{"formula": "RhLa3S2", "sg": "I4/mmm", "xc": "PET-OMat-S (machine-learned potential)", "remark": "without LO-TO splitting", "highest Γ-point phonon frequency [cm-1]": 231}
{"formula": "Pd3Ir4V", "sg": "I4/mmm", "xc": "BLYP", "remark": "doubtful: it includes the strain energy of another functional's geometry", "enthalpy of formation [eV per atom]": -0.03}
{"formula": "Fe5Pt3", "sg": "I4/mmm", "case": "on the lattice of Fe5Co3", "xc": "PBEsol", "electronic density of states near the Fermi level (within about 0.2 eV) [states/eV per atom]": 1.419, "electron spin polarization in an energy window around EF [%]": -39.59, "C11 [GPa]": 542.6, "C12 [GPa]": 156.5, "C13 [GPa]": 417.3, "C33 [GPa]": 273.4}
{"formula": "Mn2V6Ti", "sg": "C2/m", "xc": "HSE06", "atomic volume [Å³/atom]": 12.7}
{"formula": "AgVHf", "sg": "P4/nmm", "xc": "r2SCAN", "electronic density of states near the Fermi level (within about 0.2 eV) [states/eV per atom]": 0.954}
{"formula": "TaAgF6", "sg": "P42/mcm", "xc": "PBEsol", "C11 [GPa]": 50.98, "C12 [GPa]": 32.12, "C13 [GPa]": 27.43, "C33 [GPa]": 46.30, "C44 [GPa]": -2.74}
{"formula": "YbBiO4", "sg": "I41/amd", "xc": "PET-OMat-S (machine-learned potential)", "atomic volume [Å³/atom]": 15.5}
{"formula": "Ti2LaKO6", "sg": "Fm-3m", "xc": "MACE-MPA-0 (machine-learned potential)", "ΘD (elastic) [K]": 657.2}
{"formula": "AlFeSrSe4", "sg": "P4/nbm", "xc": "PBEsol", "electronic density of states near the Fermi level (within about 0.4 eV) [states/eV per atom]": 0.433, "electron spin polarization in an energy window around EF [%]": -9.68, "maximum atom-resolved spin moment [μB]": 3.453, "magnetocrystalline anisotropy energy (MAE, easy axis positive) [meV/atom]": -0.173, "Ku [MJ/m³]": -1.084, "orbital magnetic moment μL of the most magnetic species [μB]": 0.069}
{"formula": "InHgAs", "sg": "C2/m", "xc": "r2SCAN", "electronic density of states near the Fermi level (within about 0.2 eV) [states/eV per atom]": 0.351}
{"formula": "AgTe2O5", "sg": "C2/c", "case": "-1.6% biaxial strain in the (001) plane", "xc": "r²SCAN+D3(BJ)", "electronic density of states near the Fermi level (within about 0.4 eV) [states/eV per atom]": 0.238, "ΔE vs. the undeformed cell [meV/atom]": 2.821, "average in-plane stress (tensile positive) [GPa]": -1.792}
{"formula": "Ga2Al4IrCe", "sg": "P4/mmm", "case": "at 3 GPa", "xc": "PET-OMat-S (machine-learned potential)", "atomic volume [Å³/atom]": 18.2}